Compound  Symmetry  Case  Method  Result
rhombohedral Ga₂Al₃N₃P₂  R3m, #160  -  r²SCAN+SOC  DOS near EF (about ±0.4 eV) 0.058 states/eV per atom
Ti2NbSn  Ama2  (110) surface, 8.5 Å film  DFT-PBEsol  specific surface energy 1.90 J m-2
ZrCuGa  Pnma  Fe substituting for Cu, 1 in 8  DFT-PBEsol  DOS near EF (about ±0.4 eV) 0.677 states/eV per atom
monoclinic BiSO₃F  P2₁/m, #11  (010)-oriented surface, film thickness 14.2 Å  DFT-HSE06  ionization potential 7.10 eV
MgPt8  I4/mmm  (110) surface, 17.6 Å film  DFT-HSE06  work function φ 5.54 eV
orthorhombic Zn₄S₂SeTe  Pmm2, #25  neutral S-on-Te antisite defect (STe), 32-atom simulation cell  DFT-r2SCAN  average outward displacement of the defect's nearest neighbors -0.216 Å; displacement d_max of the most displaced host atom 0.217 Å
NaLi2LaP2  P-3m1  (11-20) surface, 4.3 Å film  DFT-PBEsol  ionization potential 3.69 eV
orthorhombic TiMo₃  Cmmm, #65  neutral missing Mo atom (VMo) (next to 6 Mo and 2 Ti), 36-atom simulation cell  DFT-r2SCAN  average outward displacement of the defect's nearest neighbors -0.053 Å; displacement d_max of the most displaced host atom 0.137 Å